crystal	symmetry	system	method	remark	total spin moment m<sub>s</sub> of the cell [Bohr magnetons]	largest atomic spin magnetic moment [Bohr magnetons]
NiBiF<sub>5</sub>	C2/c	Pb<sub>Bi</sub> center, substituted fraction x = 1/4	DFT-PBEsol	not the ground state; doubtful: the moment doesn't fit the electron count, so bands are partly filled on this k-mesh	7.338	1.661